Within DFT (PBEsol), orthorhombic Hf3TiCN3 in Pmm2 is found to have a room-temperature resistivity of 17.1 μΩ cm.
Within DFT (r2SCAN), rhombohedral MgCd3S2Se2 in R3m is found to have an average volume per atom of 21.0 Å³/atom.
CaLaAgS3 in P21/m was studied in DFT (PBEsol) (remark: without LO-TO splitting), where its highest-frequency Γ mode without LO–TO splitting equals 289 cm⁻¹.
Within DFT (r2SCAN), rhombohedral CaB2GeO6 in R-3 is found to have an average volume per atom of 10.0 Å³/atom.
Within DFT (LDA), MgZnSi2As4 in I-4 is found to have a directionally averaged hole effective mass (harmonic mean) of 0.181 m_e.
hexagonal Al5C3N in P63mc ((10-10) plane strained biaxially by +3%) was studied in r²SCAN+D3(BJ)-ATM, where its mean electronic dielectric constant ε_∞ equals 6.658 and its static refractive index n(0) averaged over directions equals 2.580.
Within DFT (LDA), tetragonal TaRh2Al3 in P4mm (remark: doubtful: the average over energy may be far from the value at the Fermi level itself, and can even change the other way) is found to have an average DOS within approximately ±0.2 eV of the Fermi level of 0.495 states/eV per atom.
β-hafnium molybdate in C2/c ((001) plane strained biaxially by +1%) was studied in PET-MAD-S 1.6 (machine-learned potential), where its energy difference ΔE with respect to the unstrained lattice equals 1.542 meV per atom and its average in-plane stress (σ_xx + σ_yy)/2 (tensile > 0) equals 1.880 GPa.